Relaxed structures from a DFT study of these cases:
- an O vacancy with added 2 H near the interface of amorphous La2O3 on amorphous SiO2
- an O vacancy near the interface of amorphous La2O3 on amorphous SiO2

They can include metastable forms and reference structures, such as a clean host or a free molecule. Learned potentials proposed many of the starting structures, and made any amorphous part.

A periodic cell (H2La36O123Si35, charge -1, net moment 1 μB), relaxed in r2SCAN:
196
Lattice="11 0 0 0 11 0 0 0 26.0342" pbc="T T T"
Si 1.365 3.924 0.024
O 4.613 5.716 0.055
La 4.887 10.504 0.111
O 0.946 8.202 0.327
O 5.769 8.04 0.355
La 1.392 0.887 0.497
O 7.469 10.804 0.628
O 10.023 0.444 0.805
La 8.725 3.032 0.778
O 2.709 3.366 0.803
O 0.12 3.339 0.88
La 10.353 6.448 0.891
O 2.977 10.341 1.132
La 2.85 7.087 1.358
O 6.267 3.419 1.524
O 8.825 5.005 2.207
O 9.541 8.296 2.542
La 7.245 8.996 2.475
O 5.383 10.491 2.529
O 0.963 6.12 2.561
La 6.456 5.423 2.718
O 1.308 0.962 2.948
O 8.563 2.03 2.856
O 4.09 5.755 2.937
La 6.247 1.626 3.244
La 10.044 0.049 3.263
La 2.636 3.9 3.264
O 2.691 8.292 3.407
La 3.134 10.584 3.49
O 3.993 2.304 4.129
O 6.351 7.531 4.06
La 0.198 7.59 4.177
La 9.52 3.916 4.251
O 8 10.189 4.433
O 6.916 4.165 4.524
O 0.923 3.713 4.821
O 0.366 9.866 4.862
O 10.119 1.645 5.026
La 3.977 7.139 4.974
O 6.318 1.476 5.595
O 3.501 4.947 5.614
O 9.958 5.817 5.648
La 1.271 1.538 5.663
O 2.981 10.707 6.031
La 5.27 3.464 6.091
O 1.75 7.369 6.093
La 7.361 8.502 6.069
La 8.386 0.957 6.358
La 1.355 5.135 6.727
O 5.195 8.147 6.91
La 1.227 9.45 7.062
O 8.671 3.071 7.535
O 7.283 10.31 7.616
O 1.479 2.76 7.66
La 4.776 10.511 7.725
O 10.511 0.151 7.771
La 8.737 5.585 7.777
O 8.768 7.9 7.826
O 6.182 4.936 8.091
O 4.965 1.983 8.233
O 10.846 5.179 8.588
O 2.737 9.759 8.691
O 2.845 5.401 8.849
La 4.771 6.794 9.019
La 10.526 2.703 9.089
La 9.166 9.816 9.148
La 6.953 2.919 9.214
La 3.133 2.966 9.311
O 5.125 9.181 9.859
O 8.803 1.341 10.031
O 8.488 4.504 10.118
La 1.098 6.049 10.41
O 10.958 8.476 10.444
O 1.099 3.63 10.668
O 2.591 1.187 10.832
La 2.776 9.787 10.915
O 6.056 6.575 11.133
O 3.133 7.272 11.128
O 8.347 9.83 11.428
O 4.102 3.761 11.523
O 6.445 2.374 11.561
La 6.249 8.864 11.746
La 7.953 5.311 12.094
La 8.446 1.147 12.224
Si 5.316 3.14 12.419
La 1.953 2.559 12.494
La 10.125 8.685 12.561
O 4.655 10.485 12.617
O 10.671 6.241 12.668
La 4.207 6.082 12.755
O 10.916 1.536 12.919
O 1.379 9.572 13.013
O 1.954 5.006 13.139
O 5.936 4.412 13.194
O 8.762 3.368 13.271
O 8.119 7.517 13.349
O 4.562 2.056 13.435
Si 0.602 5.575 13.815
Si 4.786 0.476 13.86
O 5.64 7.68 13.953
O 9.534 10.711 13.988
Si 10.607 0.845 14.359
O 6.307 0.357 14.536
O 10.786 4.429 14.635
Si 7.107 7.703 14.609
Si 1.293 9.675 14.605
Si 9.459 3.487 14.708
H 3.779 0.247 14.905
O 0.998 0.238 15.04
O 1.054 6.671 14.969
H 0.084 8.954 15.08
O 9.96 2.043 15.284
O 2.532 8.834 15.291
O 3.631 6.314 15.42
O 7.417 9.114 15.374
O 8.356 4.11 15.736
O 7.42 6.579 15.744
Si 2.317 7.285 15.747
Si 6.832 10.525 15.851
O 5.72 4.681 16.208
Si 7.295 5.123 16.401
Si 4.323 5.371 16.599
O 7.933 0.364 16.691
O 5.555 10.297 16.835
O 3.178 4.282 16.946
O 2.189 7.292 17.364
O 1.02 2.914 17.715
O 4.579 6.365 17.855
Si 8.365 1.142 18.034
O 7.645 5.162 17.997
O 9.972 1.33 18.123
O 7.637 2.584 18.157
Si 2.43 3.549 18.177
Si 3.447 7.406 18.397
O 4.017 8.897 18.436
Si 5.267 9.902 18.371
O 3.437 2.383 18.647
Si 10.817 2.564 18.746
O 9.815 3.832 18.912
Si 8.192 3.928 18.891
O 6.598 9.191 19.004
O 4.874 0.233 19.208
O 7.924 0.369 19.374
O 2.022 4.586 19.362
Si 3.808 1.293 19.779
O 2.997 6.951 19.855
Si 7.645 9.926 20.011
O 0.452 2.193 20.195
O 9.079 9.2 20.242
O 2.475 0.51 20.256
O 7.666 4.025 20.41
Si 2.583 5.547 20.538
O 4.454 2.133 21.006
Si 1.145 1.003 21.061
O 3.893 4.787 21.09
O 0.065 10.816 21.121
O 0.387 8.228 21.201
Si 10.296 9.416 21.321
O 6.836 10.116 21.388
O 1.542 5.954 21.718
Si 4.44 3.497 21.879
Si 7.502 3.792 21.998
Si 1.386 7.5 22.261
O 2.917 8.086 22.267
O 5.925 3.823 22.373
O 1.647 1.542 22.494
O 8.085 2.344 22.47
O 8.189 4.997 22.8
O 9.592 9.434 22.761
Si 6.333 10.096 22.899
O 4.786 9.685 23.107
O 3.531 3.292 23.197
Si 3.908 8.37 23.501
O 6.41 0.571 23.556
O 0.845 7.793 23.749
O 7.214 9.046 23.746
Si 2.45 2.173 23.761
Si 7.616 1.641 23.874
O 4.93 7.194 23.895
Si 8.795 8.712 23.946
O 9.034 7.135 23.964
Si 8.355 5.681 24.261
O 8.83 0.804 24.556
O 1.356 2.997 24.647
O 0.966 10.365 24.748
O 3.322 1.269 24.764
O 3.046 8.687 24.844
O 7.075 2.727 24.899
O 6.931 5.973 24.994
Si 1.345 8.852 24.954
O 9.277 4.907 25.284
Si 5.571 6.79 25.37
O 9.226 9.293 25.388
La 4.894 3.347 25.752
O 1.395 5.501 25.874
Si 8.885 10.822 25.896

A periodic cell (H2La36O123Si35, charge +1, net moment 1 μB), relaxed in r2SCAN:
196
Lattice="11 0 0 0 11 0 0 0 26.0342" pbc="T T T"
Si 1.373 3.903 0.045
O 4.578 5.796 0.032
La 4.893 10.474 0.044
O 5.739 8.119 0.276
O 0.916 8.208 0.331
La 1.337 0.874 0.475
O 7.413 10.848 0.559
O 9.969 0.471 0.806
La 8.721 2.994 0.756
O 2.744 3.366 0.808
O 0.128 3.317 0.902
La 10.325 6.432 0.857
O 3.007 10.431 1.091
La 2.805 7.074 1.354
O 6.08 3.301 1.512
O 8.78 4.98 2.167
La 7.233 9.013 2.447
O 5.372 10.598 2.421
O 0.916 6.112 2.548
O 9.49 8.301 2.545
La 6.437 5.378 2.72
O 8.558 2.046 2.85
O 1.281 0.913 2.933
O 4.083 5.761 2.92
La 10.026 0.038 3.26
La 2.674 3.884 3.265
La 6.288 1.612 3.355
O 2.696 8.31 3.376
La 3.144 10.601 3.461
O 6.354 7.528 4.009
O 3.954 2.221 4.117
La 9.568 3.908 4.211
La 0.16 7.562 4.168
O 7.917 10.248 4.391
O 6.874 4.104 4.495
O 0.945 3.7 4.809
La 3.978 7.155 4.944
O 0.287 9.836 4.875
O 10.115 1.647 5.019
La 1.287 1.513 5.636
O 3.525 4.947 5.591
O 9.961 5.797 5.627
O 6.306 1.487 5.675
La 7.387 8.502 6.047
O 2.965 10.668 6.014
La 5.267 3.489 6.137
O 1.755 7.34 6.057
La 8.393 0.966 6.37
La 1.394 5.108 6.716
O 5.231 8.134 6.889
La 1.206 9.41 7.02
O 8.697 3.092 7.526
O 1.556 2.727 7.631
O 7.305 10.283 7.592
La 4.779 10.482 7.727
O 10.552 0.238 7.792
La 8.788 5.609 7.77
O 8.888 7.938 7.779
O 6.183 4.962 8.054
O 5.001 1.97 8.277
O 10.886 5.139 8.584
O 2.746 9.611 8.638
O 2.867 5.322 8.874
La 10.566 2.62 8.993
La 4.746 6.782 8.983
La 9.199 9.846 9.134
La 6.985 2.973 9.198
La 3.157 2.876 9.332
O 5.148 9.181 9.828
O 8.804 1.343 9.992
O 8.471 4.604 10.107
La 1.124 5.869 10.439
O 0.091 8.747 10.499
O 1.114 3.505 10.651
La 2.4 9.646 10.829
O 2.655 1.071 10.903
O 6.01 6.597 11.14
O 3.07 7.257 11.123
O 8.344 9.806 11.398
O 6.517 2.558 11.563
O 4.068 3.773 11.555
La 6.242 8.846 11.651
La 7.945 5.301 12.116
La 8.508 1.175 12.181
Si 5.328 3.229 12.416
La 1.976 2.48 12.518
La 10.066 8.694 12.616
O 10.599 6.241 12.671
La 4.143 6.119 12.771
O 10.918 1.541 12.949
O 1.891 5.002 13.054
O 1.288 9.514 13.082
O 8.764 3.363 13.269
O 5.87 4.484 13.258
O 7.986 7.536 13.34
O 4.653 1.995 13.37
O 4.359 10.313 13.432
Si 5.412 0.57 13.523
Si 0.567 5.573 13.796
O 5.512 7.904 13.955
H 4.562 9.497 13.958
O 9.534 10.712 13.993
Si 10.595 0.853 14.392
O 10.784 4.423 14.636
Si 6.996 7.772 14.61
Si 9.443 3.498 14.718
Si 1.259 9.666 14.674
O 6.424 0.56 14.777
O 1.066 6.677 14.921
O 0.999 0.252 15.056
H 0.07 8.97 15.227
O 9.922 2.047 15.304
O 2.542 8.83 15.294
O 3.627 6.301 15.418
O 7.383 9.164 15.372
O 8.331 4.185 15.689
O 7.234 6.607 15.717
Si 2.312 7.275 15.747
Si 6.873 10.546 15.995
O 5.683 4.631 16.241
Si 7.241 5.143 16.391
Si 4.291 5.342 16.615
O 7.995 0.27 16.884
O 3.123 4.271 16.936
O 5.518 10.321 16.853
O 2.172 7.284 17.358
O 0.994 2.894 17.779
O 4.545 6.341 17.865
O 7.645 5.186 17.972
Si 8.37 1.151 18.182
O 7.651 2.602 18.174
Si 2.408 3.547 18.196
O 9.972 1.327 18.278
Si 3.426 7.399 18.402
O 4.013 8.884 18.437
Si 5.242 9.91 18.395
O 3.441 2.401 18.663
Si 10.811 2.59 18.848
Si 8.182 3.966 18.896
O 9.804 3.862 18.97
O 6.614 9.232 18.968
O 4.848 0.229 19.242
O 2.007 4.6 19.368
O 7.867 0.438 19.535
Si 3.789 1.305 19.797
O 2.97 6.968 19.863
Si 7.622 9.932 20.037
O 9.074 9.235 20.233
O 2.449 0.53 20.264
O 0.457 2.249 20.303
O 7.612 4.079 20.402
Si 2.564 5.56 20.543
O 4.434 2.143 21.03
Si 1.144 1.014 21.112
O 3.877 4.805 21.095
O 0.367 8.244 21.2
O 0.049 10.84 21.174
Si 10.28 9.434 21.324
O 6.768 9.983 21.397
O 1.532 5.968 21.731
Si 4.423 3.517 21.88
Si 7.472 3.843 21.988
Si 1.365 7.516 22.253
O 2.888 8.131 22.265
O 5.9 3.85 22.401
O 8.074 2.407 22.473
O 1.7 1.488 22.552
O 8.149 5.057 22.792
O 9.555 9.408 22.759
Si 6.317 10.073 22.913
O 3.518 3.325 23.212
O 4.764 9.712 23.194
O 6.43 0.57 23.506
Si 3.881 8.374 23.497
Si 7.599 1.665 23.848
Si 2.489 2.168 23.792
O 4.92 7.193 23.841
O 0.829 7.79 23.751
O 7.192 9.04 23.792
Si 8.778 8.715 23.968
O 9.019 7.139 24.069
Si 8.326 5.679 24.273
O 8.832 0.858 24.542
O 1.37 2.956 24.684
O 0.985 10.361 24.743
O 3.413 1.325 24.818
O 7.012 2.703 24.907
O 3.038 8.651 24.868
O 6.887 5.95 25.015
Si 1.331 8.839 24.952
O 9.235 4.864 25.278
Si 5.553 6.843 25.324
O 9.222 9.333 25.391
La 4.888 3.525 25.658
O 1.385 5.478 25.88
Si 8.851 10.857 25.866

A periodic cell (H2La36O123Si35, charge +1, net moment 1 μB), relaxed in r2SCAN:
196
Lattice="11 0 0 0 11 0 0 0 26.0342" pbc="T T T"
La 4.886 10.44 0.049
Si 1.395 3.878 0.096
O 4.651 5.773 0.074
O 5.799 8.11 0.255
O 0.972 8.167 0.361
La 1.365 0.848 0.504
O 7.441 10.855 0.619
La 8.752 2.991 0.694
O 10.021 0.4 0.818
O 0.139 3.299 0.939
O 2.758 3.345 0.877
La 10.336 6.431 0.868
O 3.02 10.437 1.131
La 2.813 6.956 1.403
O 6.085 3.211 1.53
O 8.736 5.002 2.127
La 7.24 8.92 2.388
O 5.391 10.517 2.403
O 0.878 6.021 2.598
O 9.515 8.315 2.576
O 8.665 2.047 2.757
La 6.445 5.24 2.809
O 1.368 0.936 3.031
O 4.07 5.631 2.967
La 10.048 -0.001 3.28
La 6.455 1.462 3.279
La 2.72 3.729 3.372
O 2.7 8.245 3.406
La 3.172 10.564 3.53
O 6.361 7.448 4
La 9.689 3.899 4.112
O 4.212 2.136 4.218
La 0.171 7.54 4.211
O 7.864 10.371 4.253
O 7.003 3.872 4.547
O 0.999 3.584 4.87
O 10.009 1.654 5.021
La 3.966 7.097 4.983
O 0.224 9.791 4.955
O 5.864 1.144 5.626
O 3.557 4.838 5.62
O 10.019 5.734 5.605
La 1.108 1.414 5.862
La 7.303 8.629 5.998
O 2.845 10.664 6.01
O 1.772 7.318 6.104
La 5.324 3.502 6.206
La 8.36 1.089 6.432
La 1.368 5.071 6.769
O 5.159 8.236 6.82
La 1.164 9.334 7.127
O 10.373 0.223 7.629
O 8.553 3.109 7.568
O 7.251 10.402 7.558
La 8.728 5.63 7.726
O 8.732 7.963 7.673
La 4.704 10.575 7.664
O 1.387 2.756 7.766
O 6.192 5.008 8.029
O 4.968 2.072 8.239
O 10.828 5.236 8.58
O 2.649 9.921 8.687
O 2.837 5.407 8.84
La 4.751 6.844 9.047
La 9.107 9.846 9.117
La 10.45 2.843 9.233
La 6.911 3.009 9.323
La 3.086 2.97 9.385
O 5.09 9.21 9.814
O 8.735 1.392 10.035
O 8.511 4.553 10.127
O 10.881 8.506 10.333
La 1.105 6.109 10.432
O 1.076 3.697 10.717
O 2.574 1.25 10.919
La 2.798 9.873 10.93
O 6.048 6.601 11.102
O 3.137 7.314 11.079
O 8.311 9.852 11.373
O 6.413 2.405 11.616
O 4.081 3.799 11.556
La 6.228 8.892 11.737
La 7.95 5.359 12.139
La 8.394 1.153 12.252
Si 5.288 3.183 12.469
La 10.099 8.72 12.514
La 1.92 2.632 12.584
O 4.68 10.55 12.599
O 10.647 6.295 12.683
La 4.194 6.133 12.772
O 10.896 1.535 12.874
O 1.375 9.541 12.962
O 1.949 5.102 13.099
O 8.749 3.385 13.246
O 5.92 4.469 13.211
O 8.095 7.575 13.319
O 4.536 2.102 13.485
Si 0.592 5.616 13.815
Si 4.789 0.512 13.875
O 5.631 7.719 13.935
O 9.521 10.706 13.942
Si 10.598 0.837 14.318
O 6.315 0.395 14.539
O 10.826 4.384 14.555
Si 7.098 7.741 14.602
Si 1.285 9.654 14.558
Si 9.465 3.488 14.68
H 3.782 0.234 14.904
O 0.995 0.226 14.975
O 1.029 6.652 15.017
H 0.063 8.944 15.014
O 9.948 2.033 15.242
O 2.515 8.816 15.255
O 3.625 6.313 15.424
O 7.404 9.143 15.372
O 8.39 4.148 15.708
O 7.427 6.593 15.704
Si 2.31 7.28 15.762
Si 6.835 10.559 15.862
O 5.739 4.7 16.209
Si 7.316 5.145 16.389
Si 4.335 5.375 16.607
O 7.955 0.378 16.694
O 5.557 10.34 16.841
O 3.197 4.277 16.952
O 2.199 7.315 17.375
O 1.031 2.918 17.743
O 4.584 6.374 17.859
Si 8.383 1.161 18.038
O 7.683 5.183 17.98
O 9.99 1.342 18.146
O 7.66 2.607 18.138
Si 2.444 3.556 18.189
Si 3.461 7.422 18.405
O 4.034 8.912 18.439
Si 5.277 9.924 18.376
O 3.451 2.396 18.677
Si 10.833 2.571 18.783
Si 8.206 3.945 18.886
O 9.826 3.837 18.96
O 6.616 9.21 18.992
O 4.89 0.243 19.233
O 7.928 0.397 19.381
O 2.036 4.604 19.364
Si 3.825 1.302 19.801
O 3.013 6.97 19.867
Si 7.651 9.95 20.004
O 0.475 2.201 20.235
O 2.498 0.516 20.293
O 9.084 9.231 20.267
O 7.636 4.032 20.398
Si 2.591 5.564 20.538
O 4.465 2.141 21.039
Si 1.17 1.008 21.095
O 3.892 4.801 21.112
O 0.371 8.229 21.232
O 0.087 10.826 21.172
Si 10.301 9.435 21.341
O 6.823 10.129 21.379
O 1.55 5.959 21.727
Si 4.444 3.514 21.889
Si 7.491 3.806 21.982
Si 1.379 7.497 22.27
O 2.901 8.111 22.276
O 5.923 3.853 22.407
O 1.688 1.521 22.547
O 8.062 2.356 22.477
O 8.202 5.005 22.784
O 9.607 9.444 22.793
Si 6.339 10.073 22.886
O 4.792 9.677 23.147
O 3.545 3.31 23.231
Si 3.908 8.353 23.493
O 6.43 0.53 23.585
O 7.211 8.995 23.713
Si 2.495 2.163 23.796
O 0.869 7.76 23.782
Si 7.597 1.643 23.868
O 4.926 7.158 23.857
Si 8.793 8.703 23.947
O 9.058 7.129 24.014
Si 8.371 5.67 24.244
O 8.836 0.864 24.591
O 1.399 2.948 24.725
O 3.41 1.304 24.823
O 1.004 10.328 24.786
O 7.014 2.709 24.902
O 3.083 8.656 24.876
O 6.934 5.944 24.985
Si 1.374 8.81 24.98
O 9.291 4.878 25.263
Si 5.599 6.821 25.324
O 9.176 9.299 25.401
La 4.892 3.492 25.677
O 1.416 5.453 25.924
Si 8.866 10.833 25.896

A periodic cell (H2La36O123Si35, charge +2), relaxed in r2SCAN:
196
Lattice="11 0 0 0 11 0 0 0 26.0342" pbc="T T T"
Si 1.359 3.898 0.043
La 4.867 10.487 0.026
O 4.603 5.801 0.075
O 5.737 8.137 0.277
O 0.911 8.193 0.316
La 1.304 0.87 0.47
O 7.388 10.849 0.553
La 8.695 2.984 0.728
O 9.944 0.466 0.817
O 2.728 3.367 0.811
La 10.322 6.415 0.813
O 0.108 3.327 0.904
O 2.99 10.454 1.113
La 2.791 7.063 1.355
O 6.061 3.281 1.512
O 8.746 5.003 2.137
La 7.196 9.009 2.419
O 5.354 10.591 2.425
O 0.884 6.122 2.536
O 9.479 8.412 2.59
La 6.408 5.349 2.708
O 8.549 2.047 2.834
O 4.056 5.743 2.943
O 1.245 0.91 2.954
La 9.984 0.026 3.269
La 2.657 3.842 3.261
La 6.277 1.593 3.36
O 2.692 8.316 3.385
La 3.128 10.624 3.453
O 6.348 7.507 4.004
O 3.929 2.164 4.073
La 9.569 3.905 4.146
La 0.148 7.593 4.14
O 7.866 10.278 4.401
O 6.859 4.045 4.492
O 0.913 3.679 4.788
La 3.962 7.129 4.934
O 0.292 9.854 4.924
O 10.038 1.66 5.066
La 1.217 1.477 5.644
O 3.491 4.92 5.619
O 9.918 5.765 5.636
O 6.188 1.409 5.72
O 1.716 7.323 6.013
La 7.394 8.507 6.004
La 5.264 3.489 6.146
O 2.917 10.715 6.206
La 8.304 0.992 6.389
La 1.317 5.1 6.673
O 5.255 8.175 6.874
La 1.219 9.349 7.057
O 1.466 2.742 7.616
O 8.533 3.069 7.637
O 7.287 10.273 7.618
La 8.72 5.614 7.742
La 4.827 10.512 7.721
O 8.887 7.939 7.776
O 10.523 0.239 7.876
O 6.172 4.91 8.042
O 4.997 1.974 8.333
O 10.805 5.125 8.573
O 2.847 8.94 8.612
O 2.816 5.359 8.893
La 10.492 2.622 9.011
La 4.543 6.992 8.958
La 9.178 9.831 9.132
La 3.091 2.903 9.253
La 6.892 3.068 9.283
O 5.09 9.394 9.94
O 8.714 1.421 10.104
O 8.411 4.616 10.203
La 1.08 5.919 10.387
O 0.122 8.688 10.498
O 1.072 3.532 10.628
O 2.54 1.04 10.748
La 2.448 9.619 10.761
O 6.018 6.663 11.165
O 3.109 7.26 11.168
O 8.418 9.821 11.446
O 4.186 3.518 11.498
La 6.287 8.884 11.672
La 8.064 5.399 12.184
La 8.623 1.117 12.277
O 6.071 1.613 12.334
La 1.922 2.456 12.436
Si 5.199 3.061 12.635
La 10.159 8.694 12.63
La 4.238 6.117 12.716
O 10.654 6.225 12.652
O 10.952 1.486 13.003
O 1.966 4.974 12.993
O 1.393 9.589 13.047
O 6.045 4.309 13.098
O 8.809 3.352 13.247
O 4.584 10.491 13.239
O 8.065 7.603 13.368
Si 5.335 0.879 13.665
O 4.354 2.184 13.84
Si 0.652 5.547 13.752
O 5.566 7.888 13.91
H 4.559 9.756 13.89
O 9.602 10.671 14.071
Si 10.654 0.823 14.471
O 10.862 4.389 14.578
Si 7.032 7.805 14.612
Si 1.351 9.665 14.646
O 6.499 0.593 14.717
Si 9.499 3.497 14.7
O 1.151 6.665 14.858
O 1.063 0.225 15.109
O 2.645 8.818 15.225
H 0.174 8.925 15.159
O 9.957 2.049 15.317
O 3.7 6.276 15.365
O 7.363 9.199 15.385
O 8.399 4.226 15.652
O 7.277 6.624 15.696
Si 2.397 7.261 15.691
Si 6.888 10.598 15.99
O 5.742 4.628 16.179
Si 7.292 5.159 16.373
Si 4.344 5.324 16.583
O 5.513 10.428 16.825
O 8.017 0.312 16.869
O 3.175 4.259 16.907
O 2.235 7.276 17.297
O 1.009 2.918 17.756
O 4.599 6.331 17.825
O 7.676 5.204 17.953
Si 8.39 1.179 18.183
O 7.672 2.629 18.16
Si 2.432 3.557 18.169
O 9.992 1.352 18.275
Si 3.48 7.396 18.357
O 4.054 8.886 18.358
Si 5.253 9.948 18.36
O 3.445 2.403 18.653
Si 10.834 2.618 18.838
Si 8.203 3.987 18.893
O 6.636 9.275 18.907
O 9.824 3.887 18.963
O 4.84 0.232 19.243
O 2.037 4.633 19.32
O 7.876 0.463 19.529
Si 3.781 1.31 19.795
O 3.022 6.983 19.823
Si 7.625 9.95 20.014
O 9.075 9.253 20.221
O 2.441 0.532 20.257
O 0.482 2.281 20.291
O 7.621 4.097 20.392
Si 2.582 5.584 20.507
O 4.419 2.147 21.03
Si 1.141 1.031 21.103
O 3.871 4.811 21.089
O 0.385 8.285 21.18
O 0.026 10.877 21.166
Si 10.281 9.457 21.311
O 6.749 9.972 21.363
O 1.534 5.998 21.677
Si 4.414 3.524 21.876
Si 7.468 3.857 21.978
Si 1.373 7.535 22.226
O 2.902 8.134 22.256
O 5.895 3.856 22.387
O 1.698 1.494 22.548
O 8.075 2.426 22.471
O 8.133 5.08 22.781
O 9.565 9.408 22.752
Si 6.322 10.061 22.889
O 3.515 3.33 23.216
O 4.773 9.704 23.2
O 6.445 0.557 23.478
Si 3.883 8.371 23.497
O 0.837 7.794 23.73
Si 7.591 1.669 23.834
Si 2.483 2.17 23.788
O 7.198 9.019 23.757
O 4.906 7.18 23.859
Si 8.784 8.713 23.956
O 9.04 7.138 24.086
Si 8.324 5.684 24.264
O 8.823 0.88 24.555
O 1.36 2.949 24.687
O 0.973 10.358 24.749
O 3.404 1.326 24.819
O 6.981 2.696 24.894
O 3.036 8.663 24.866
Si 1.327 8.835 24.94
O 6.897 5.966 25.025
O 9.231 4.847 25.256
Si 5.558 6.85 25.337
O 9.205 9.34 25.383
La 4.871 3.526 25.647
O 1.377 5.474 25.873
Si 8.831 10.859 25.865

A periodic cell (H2La36O123Si35, charge +2), relaxed in r2SCAN:
196
Lattice="11 0 0 0 11 0 0 0 26.0342" pbc="T T T"
O 4.499 5.839 0.017
La 4.859 10.507 -0.002
Si 1.319 3.899 0.081
O 0.875 8.21 0.272
O 5.686 8.158 0.265
La 1.282 0.849 0.458
O 7.361 10.862 0.542
O 9.914 0.474 0.834
La 8.658 3.001 0.766
O 2.692 3.367 0.844
O 0.066 3.304 0.924
La 10.287 6.46 0.866
O 2.976 10.403 1.065
La 2.748 7.132 1.35
O 5.97 3.323 1.586
O 8.712 5.027 2.166
La 7.187 9.066 2.44
O 5.345 10.648 2.419
O 0.82 6.153 2.591
O 9.49 8.472 2.665
La 6.399 5.379 2.805
O 1.207 0.861 2.924
O 8.499 2.063 2.877
O 4.058 5.868 2.928
La 9.974 0.056 3.286
La 2.719 3.966 3.264
La 6.246 1.632 3.434
O 2.557 8.341 3.395
La 3.13 10.617 3.423
O 6.34 7.565 4.022
La 9.663 3.974 4.13
O 3.787 2.209 4.223
La 0.176 7.652 4.233
O 7.834 10.335 4.397
O 6.769 4.017 4.553
O 0.984 3.757 4.774
O 10.109 1.762 5.046
La 3.938 7.267 4.973
O 0.236 9.934 5.076
La 1.308 1.579 5.539
O 3.553 5.045 5.612
O 9.912 5.794 5.637
O 6.109 1.373 5.806
O 3.115 10.436 5.915
La 7.407 8.5 6.022
La 5.205 3.499 6.24
O 1.728 7.45 6.187
La 8.339 1.032 6.348
La 1.422 5.131 6.755
O 5.258 8.126 6.89
La 1.322 9.587 7.088
O 1.512 2.712 7.562
O 7.36 10.306 7.579
La 4.889 10.604 7.555
O 8.502 3.054 7.665
O 10.453 0.319 7.834
La 8.755 5.579 7.77
O 8.769 7.883 7.851
O 6.217 4.96 8.086
O 5.035 2.009 8.377
O 10.845 5.044 8.594
O 2.734 10.78 8.722
O 2.83 5.474 8.777
La 4.786 6.715 8.917
La 10.493 2.587 8.971
La 9.205 9.837 9.094
La 2.964 2.191 9.366
La 6.909 3.019 9.362
O 4.943 9.118 9.76
O 8.71 1.427 10.115
O 8.397 4.619 10.237
La 1.221 5.731 10.383
O 0.202 8.827 10.395
O 1.133 3.354 10.64
La 2.598 9.701 10.834
O 3.139 7.17 11.122
O 6.043 6.585 11.24
O 2.654 0.96 11.31
O 8.369 9.788 11.364
O 4.134 3.548 11.495
La 6.219 8.88 11.556
O 6.099 1.654 12.163
La 8.043 5.368 12.221
La 8.59 1.069 12.282
La 10.196 8.688 12.487
Si 5.177 3.01 12.586
La 4.206 6 12.642
La 1.891 2.515 12.672
O 10.586 6.232 12.702
O 4.728 10.354 12.813
O 10.918 1.397 12.97
O 1.921 5.03 12.956
O 1.392 9.454 13.031
O 6.007 4.258 13.108
O 8.779 3.301 13.269
O 8.022 7.66 13.335
Si 5.296 0.704 13.377
O 4.36 2.037 13.719
Si 0.606 5.541 13.759
O 5.617 7.843 14.105
O 9.6 10.565 14.05
Si 10.648 0.723 14.433
O 6.46 0.48 14.51
O 10.903 4.274 14.511
H 4.965 8.36 14.601
Si 1.369 9.577 14.624
Si 9.516 3.416 14.695
Si 7.206 7.832 14.697
O 1.107 6.568 14.938
O 1.077 0.149 15.055
O 2.664 8.718 15.206
H 0.199 8.854 15.175
O 9.977 1.962 15.291
O 3.704 6.233 15.349
O 7.405 9.212 15.486
O 8.479 4.176 15.699
O 7.467 6.606 15.7
Si 2.377 7.183 15.709
Si 6.842 10.668 15.893
O 5.82 4.674 16.158
Si 7.383 5.144 16.392
Si 4.398 5.312 16.571
O 7.93 0.466 16.758
O 5.491 10.46 16.765
O 3.252 4.227 16.911
O 2.249 7.218 17.314
O 1.019 2.943 17.723
O 4.648 6.347 17.79
O 7.727 5.24 17.974
Si 8.36 1.233 18.117
O 9.968 1.39 18.203
O 7.656 2.688 18.186
Si 2.445 3.564 18.16
Si 3.516 7.391 18.341
O 4.058 8.892 18.287
Si 5.247 9.97 18.303
O 3.418 2.4 18.691
Si 10.84 2.621 18.8
Si 8.229 4.021 18.926
O 6.622 9.292 18.869
O 9.847 3.898 18.975
O 4.824 0.234 19.209
O 2.043 4.672 19.276
O 7.869 0.472 19.445
Si 3.775 1.296 19.812
O 3.102 6.982 19.82
Si 7.611 9.976 19.972
O 0.497 2.257 20.24
O 9.056 9.278 20.202
O 2.449 0.507 20.293
O 7.651 4.143 20.423
Si 2.6 5.592 20.483
O 4.43 2.121 21.048
Si 1.134 1.031 21.103
O 3.856 4.776 21.069
O 0.369 8.297 21.141
O 0.008 10.887 21.174
Si 10.261 9.465 21.297
O 6.745 10.034 21.329
O 1.539 6.019 21.635
Si 4.408 3.509 21.88
Si 7.462 3.888 22.002
Si 1.364 7.554 22.185
O 2.886 8.167 22.214
O 5.884 3.869 22.382
O 1.664 1.535 22.546
O 8.066 2.459 22.502
O 9.552 9.39 22.738
O 8.109 5.106 22.822
Si 6.309 10.098 22.856
O 3.507 3.335 23.221
O 4.756 9.739 23.154
O 6.43 0.585 23.473
Si 3.868 8.404 23.456
O 0.822 7.798 23.688
O 7.177 9.051 23.726
Si 2.455 2.194 23.795
O 4.899 7.222 23.825
Si 7.566 1.698 23.856
Si 8.756 8.73 23.953
O 8.993 7.158 24.13
Si 8.28 5.705 24.31
O 8.805 0.915 24.57
O 1.342 2.979 24.703
O 0.937 10.369 24.711
O 3.367 1.337 24.824
O 3.009 8.685 24.819
O 6.939 2.705 24.929
Si 1.302 8.847 24.896
O 6.836 5.969 25.048
O 9.182 4.873 25.311
Si 5.5 6.874 25.322
O 9.18 9.369 25.373
La 4.83 3.562 25.686
O 1.326 5.479 25.941
Si 8.807 10.881 25.868
